Q: What does transition-state theory on ωB97M-V give for the gas-phase reaction Y(OMe)3 + NH3 → Y(NH2)(OMe)2 + MeOH (remark: not checked against measurements; the saddle lies below the separated products; the reactants first form a complex; the barrier from the reactants' complex may be much higher)?
A: The log10 of the rate per molecule in s⁻¹ under 100 Pa of the co-reactant (200 °C) is -1.0, the log10 of the rate per molecule in s⁻¹ under 100 Pa of the co-reactant (300 °C) is 0.5 and the log10 of the rate per molecule in s⁻¹ under 100 Pa of the co-reactant (400 °C) is 1.6.

Q: What does r2SCAN+rVV10//rev-vdW-DF2 give for the reaction Ir(acac)(CO)2* → Ir(CO)2* + acac* on Ir(211) precovered with 7.7 O per nm² (1.82 nm² cell, acac: acetylacetonate) (remark: the same calculation in rev-vdW-DF2 missed its lab check on clean surfaces' barriers)?
A: The energy of the transition state relative to the gas-phase reactant is -1.41 eV and the energy of the transition state less that on the clean surface, both relative to the gas is 3.59 eV.

Q: What does HSE06 give for a cobalt interstitial defect in As2 Se3 [C2/m] (remark: a lower state may be missing; this method missed its lab check on levels)?
A: The zero phonon line (electron capture at charge +2) is 0.59 eV, the relaxation energy (electron capture at charge +2) is 0.15 eV, the emission peak if radiative (electron capture at charge +2) is 0.44 eV and the emission width at 300 K (electron capture at charge +2) is 0.21 eV.

Q: What does r2SCAN+rVV10 on r2SCAN geometries give for an added Cr atom in a-InGaZnO4 (midgap Fermi level) (remark: not checked against measurements; a learned potential made the glass)?
A: The most stable charge state is 3 e.

Q: What does r2SCAN give for a niobium interstitial defect in Si3 Ti5 [P63/mcm] (remark: not checked against measurements; it pushes an atom of Ti off its site)?
A: The solution energy (against bulk Nb) is 2.98 eV.

Q: What does rev-vdW-DF2 give for (CH3)2NNH2(ads) → N(CH3)2(ads) + NH2(ads) on EtCp-precovered Mo(110) (2.3 (EtCp) per nm²) (surface cell area 1.75 nm²) (remark: this method missed its lab check on clean surfaces' barriers)?
A: The activation barrier from the adsorbed reactant is 0.39 eV.

Task: estimate the RPBE on rescaled r2SCAN geometries result for cleavage along the (211) plane of Nb [Im-3m] (fracture between adjacent planes of atoms initially 1.35 Å apart) (remark: not checked against measurements; may be of another magnetic state).
Answer: relaxed work of separation (both faces together, in the 1×1 cell) 4.42 J/m², rigid work of separation (both faces together, unrelaxed) 4.73 J/m² and peak traction (in rigid separation, estimated at r2SCAN's peak opening) 24.8 GPa

Task: estimate the RPBE on r2SCAN geometries result for the recoil ejection of Mo from the surface of ML MoS2:Cl (Cl in place of S, 1.4 per nm²) (Mo launched straight out along the surface normal, 5×Mo-S + 1×Mo-Cl bonds, 1.77 Å under the highest atom, A = 1.40 nm², T = 0 K) (remark: not checked against measurements).
Answer: frozen-atom removal energy (to take neutral Mo far away with every atom frozen) 10.61 eV

Q: What does r2SCAN+rVV10 with HSE06 band edges give for a zinc interstitial defect in rhombohedral Bi2Se3 [R-3m] (remark: a further charge may be stable; a lower state may be missing; this method missed its lab check)?
A: The highest stable charge is 2 e and the lowest stable charge is 0.00 e.

Task: estimate the rev-vdW-DF2 result for the reaction Rh(acac)(cod)* → Rh(cyclo[CH2CH2CHCHCH2CHCHCH])(acac)* + H* on Rh(111) precovered with 11.4 Al per nm² (1.57 nm² cell, acac: acetylacetonate, cod: 1,5-cyclooctadiene) (remark: this method missed its lab check on clean surfaces' barriers; the layer has a lower arrangement that the search missed; the search may have missed a lower arrangement of the layer; it binds differently on the clean surface).
Answer: energy of the transition state less that on the clean surface, both relative to the gas -0.78 eV

Q: What does r2SCAN + T-matrix and Boltzmann transport give for a magnesium interstitial defect in As1 In1 (1E20 defects/cc, defect charge +2, free-carrier scattering off) (remark: this method missed its lab check on dopants that give free carriers; the defect's scattering is probably a little low; the host's gap nearly or wholly closes in this functional)?
A: The lattice thermal conductivity at 300 K (free paths limited by boundaries to 20 nm) is 2.58 W/(m K), the lattice thermal conductivity at 300 K (free paths limited by boundaries to 100 nm) is 5.27 W/(m K) and the lattice thermal conductivity at 300 K (free paths limited by boundaries to 1000 nm) is 10.7 W/(m K).

Q: What does r2SCAN give for hydrogen interstitial defect in amorphous In-Si-Zn oxide of metal composition In:Si:Zn = 3:1:2 (charge state +1, OH group bound to Zn (1.90 Å) and In (2.09 Å) through O, H···O distance to the next O 1.73 Å) (remark: a learned potential made the glass; this method's wavenumbers just missed their lab check)?
A: The harmonic O-H stretch wavenumber is 3436 cm-1, the O-H bond length is 0.978 Å and the Bader charge of H is 0.61 e.

Q: What does r2SCAN give for a Ga atom (bonded to 4 O; to 5 O without the defect; 2.41 Å from the defect) at an O vacancy (charge +2; the missing O was bonded to 3 Ga; nearest metals Ga at 2.2 Å, Ga at 2.4 Å, Ga at 2.5 Å, Ga at 2.5 Å and Ga at 2.8 Å) in amorphous Ga-Zn mixed oxide with a molar Ga-to-Zn ratio of 5:1 (remark: not checked against measurements; a learned potential made the glass; includes a lasting rearrangement of the glass; without the cell's charged background, about 0.2 eV higher per unit of positive charge; with the core hole its sign may differ)?
A: The initial-state Ga 1s binding-energy shift (relative to its element's mean in the defect-free film) is 0.16 eV and the initial-state Ga 1s binding-energy shift (relative to the same atom without the defect) is 0.04 eV.

Task: estimate the rev-vdW-DF2//r2SCAN+rVV10 result for the reaction Sn* + 4 F* + 2 CF3COOH(g) → Sn vacancy + SnF2(CF3COO)2(g) + 2 HF(g) at a top Sn atom (originally bonded to 6 F) on SnF4 (001) (1.65 nm² surface cell) (remark: r2SCAN+rVV10 missed its lab check on which materials etch).
Answer: overall reaction energy per atom removed 3.05 eV

Task: estimate the PBEsol on r2SCAN geometries result for iron replacing titanium in Al1 N2 Ti1 [I41/amd] (alloy with an ordered atomic arrangement) (remark: not checked against measurements).
Answer: solution energy (against bulk Fe and bulk Ti) 3.70 eV

Task: estimate the PBE0-D3(BJ)/SMD//B3LYP-D4 result for aqueous-phase Zn–O bond scission by HF in the Zn(OH)(H2O)2–OSn(OH)3 cluster model of In-, Ga-, Zn- or Sn-based oxides (IGZO, ITO, etc.) (1 M etchant, 3 more waters treated explicitly, bond from the metal to the incoming group forms first) (remark: this method missed its lab check; includes the metal's uptake of water; the metal may hold too few waters; forms with a further bridge, which can be much lower, were left out).
Answer: Gibbs energy of the first transition state relative to the separated reactants (Zn-F forms, 25 °C) -86.9 kJ/mol and Gibbs energy of the second transition state relative to the separated reactants (Zn-O breaks, 25 °C) -65.0 kJ/mol

Q: What does r2SCAN give for S-doped GaP (F-43m, 3.9×10²⁰ cm⁻³, 1.56% of P sites substituted) (r2SCAN cell size and shape kept as before doping, periodically spaced neutral dopants, local point group -43m) (remark: not checked against measurements)?
A: The mean nearest-neighbor distance of S is 2.451 Å, the displacement of S from the lattice site is 0.00 Å and the mean nearest-neighbor distance of the replaced atom in the undoped host is 2.361 Å.

Q: What does PBEsol give for layered hexagonal Al0.67Sc0.33N (layers constrained to be planar) co-doped with 4.17% Si on the cation sublattice and 4.17% C on the anion sublattice (relaxed lattice parameters and positions (zero stress), one Al30Sc16Si2C2N46 SQS, no configurational averaging) (remark: not checked against measurements)?
A: The energy relative to the wurtzite phase is 74.4 meV per formula unit.

Task: estimate the r2SCAN+rVV10 result for a single Ta adatom at a close-packed step of Cu(100) (remark: the adatom is metastable, as it's lower once it enters or rearranges the surface; functionals disagree on its spin).
Answer: energy at the step's foot relative to the terrace -0.848 eV

Task: estimate the HISS result for a chromium interstitial defect next to a substitutional carbon atom in Si (overall spin moment 5 μB when the defect charge is +1, 4 μB when it is 0, metastable arrangement when it is +1) (remark: the pair isn't bound at some charges; a lower electronic state isn't ruled out; from an extrapolated curve; such values missed their lab check).
Answer: relaxation energy (charge 0, from the geometry of charge +1) 1.10 eV and Huang Rhys factor (charge 0, from the geometry of charge +1) 56

Task: estimate the HSE06 result for bismuth replacing selenium in orthorhombic GeSe (remark: may be too deep; a charge may not be stable; not checked against measurements).
Answer: zero phonon line (electron capture at charge 0) 0.95 eV, relaxation energy (electron capture at charge 0) 0.20 eV, mean phonon energy (electron capture at charge 0) 15 meV, lower bound on the Huang Rhys factor (electron capture at charge 0) 13.3, classical barrier to nonradiative capture (electron capture at charge 0) 0.72 eV and emission peak if radiative (electron capture at charge 0) 0.75 eV

Q: What does LAK on r2SCAN geometries give for heavily Tl-doped Si3Ge (P-4m2) with 3.12% substitution on the Ge sublattice (3.8×10²⁰ cm⁻³) (ordered-alloy model without spin-orbit coupling, periodic arrangement of neutral dopant atoms, undoped bulk r2SCAN cell dimensions) (remark: the same calculation in HSE06 missed its lab check)?
A: The optical effective mass along c (undoped host with as many holes in rigid bands) is 0.338 m_e and the optical effective mass perpendicular to c (undoped host with as many holes in rigid bands) is 0.341 m_e.

Q: What does ωB97X-D3(BJ) give for the reactant-side complex along the gas-phase abstraction path from PtCl2(CO)2 + GeH3 to PtCl(CO)2 + GeH3Cl (calculated as a doublet)?
A: The entropy at 298 K and 1 bar relative to the separated reactants is -132.1 J/(mol K), the Pt-Ge distance (additional bond between the two reactants) is 2.43 Å, the Pt-Ge Mayer bond order (additional bond between the two reactants) is 0.74, the total Hirshfeld charge on the first reactant's atoms is -0.02 e and the net spin population on the first reactant's atoms is 0.97.

Q: What does r2SCAN give for WSi2 (C11b), (114)[1-10] symmetric tilt GB, Ni on Si site (Si substitutional site, 1.7 Å off the boundary plane, 1 solute/0.82 nm²) (remark: not checked against measurements)?
A: The segregation energy from a substitutional site in bulk WSi2 (negative if bound) is -1.16 eV.

Task: estimate the r2SCAN+rVV10 result for (111)-oriented polar orthorhombic Hf0.5Zr0.5O2 (space group Pca2_1) between short-circuited (0001)-oriented ruthenium electrodes (6 cation planes thick, ordered alloy, hcp Ru strained to fit the film, abrupt single-domain model, polarization counted from cubic fluorite, with V in place of all the outermost cations and 1/2 O added for each outermost cation at its top interface, polarized toward the top interface) (remark: not checked against measurements; sensitive to spin; the film became distorted at an interface).
Answer: out-of-plane electric field in the film (negative if it opposes the polarization) 4.9 MV/cm

Task: estimate the PBEsol result for Al1 N1 Ti2 [P63/mmc] (MAX-phase structure).
Answer: lattice constant a 2.964 Å and lattice constant c 13.541 Å
When it is measured, a = 2.98, c = 13.61 Å (MAX phase).

Task: estimate the r2SCAN result for an O atom (neighbours Ga at 1.79 Å (which has 4 O), Ga at 1.91 Å (5 O), In at 2.11 Å (5 O), In at 2.51 Å (6 O); 2.61 Å from the defect) at interstitial H (charge -1; as H on metal; nearest metals Ga at 1.6 Å, In at 2.5 Å, Ga at 2.7 Å, Ga at 2.8 Å and In at 3.5 Å) in amorphous In-Ga mixed oxide with a molar In-to-Ga ratio of 1:2 (remark: not checked against measurements; a learned potential made the glass; usually not the lowest form at this charge; includes a lasting rearrangement of the glass; without the cell's charged background, about 0.2 eV higher per unit of positive charge; with the core hole its sign may differ).
Answer: initial-state O 1s binding-energy shift (relative to its element's mean in the defect-free film) 0.11 eV and initial-state O 1s binding-energy shift (relative to the same atom without the defect) 0.29 eV

Q: What does rev-vdW-DF2 give for an ordered monolayer of the thiol C11H25NS (R-SH → RS* + H*, R = 11-aminoundecyl, H* on a surface anion) on clean wz-ZnO(10-10) surface (molecules packed at 2.98 per nm², 1 to a cell)?
A: The number of gauche bonds in the tails is 0 per cell, the mean number of bonds to the surface is 2 per molecule and the mean bond length from the molecule's S to the surface's Zn is 2.42 Å.

Q: What does rev-vdW-DF2 give for the band of the O-H stretch of OH bonded to Ga and Ti (one mode per cell) at the reacting site after the step O-H* + TiCl4 → O-TiCl3* + HCl on amorphous InGaZnO4 with a surface OH density of 6.9 nm⁻² (cell area 1.2 nm²) (remark: one small patch, and a learned potential made the glass; the product may have lower forms)?
A: The mean length of the stretching bonds is 0.980 Å.

Task: estimate the ωB97M-V/SMD//B3LYP-D4 result for cleavage by F⁻ in water of the Si–N bond of a corner Si(OH)-NH unit in the silicon nitride cage cluster Si4(NH)6 with its remaining corners capped by H (3 additional explicit water molecules, 1 M etchant, associative mechanism) (remark: this method missed its lab check).
Answer: Gibbs energy of the intermediate relative to the separated reactants (adduct, 25 °C) 33.2 kJ/mol and Gibbs energy of the second transition state relative to the separated reactants (Si-N breaks and 2 H transfers, 25 °C) 54.1 kJ/mol

Task: estimate the r2SCAN+rVV10 on r2SCAN geometries result for an added Co atom in a-GeS2 (mean of per-cell minimum-energy sites) (remark: not checked against measurements; a learned potential made the glass; the guest binds to a flaw of the glass in some cells; charge or spin leaves the guest in some cells).
Answer: transition level above valence band (+1/0) 0.07 eV

Q: What does rev-vdW-DF2 give for NbF5 adsorbed on the Si-terminated (10-12) face of NbSi2 after preadsorption of 3.3 N(CH3)2 species per nm² (surface cell area 1.53 nm²) (remark: the surface itself rearranges; an adsorbed state may be short-lived; the search may have missed a lower arrangement of the layer)?
A: The net Bader charge on the adsorbate is -2.08 e, the work function change on adsorption is 0.35 eV and the highest harmonic wavenumber of the adsorbate is 565 cm-1.